Ba2Sr8Mg (#12) by r²SCAN -> volume per atom 54 Å³/atom
Ba4CaMg3Ge4 (#6) by HSE06 -> volume per atom 30 Å³/atom
PdCu3 (#194), neutral missing Cu atom, supercell of 24 atoms, under palladium-rich conditions by mBEEF (remark: doubtful: it includes the strain energy of another functional's geometry) -> energy of formation 1.0 eV
InAl3P3As (Cm), neutral In vacancy, 48-atom cell, from the pure elements by LDA (remark: doubtful: it includes the strain energy of another functional's geometry) -> energy of formation 4.6 eV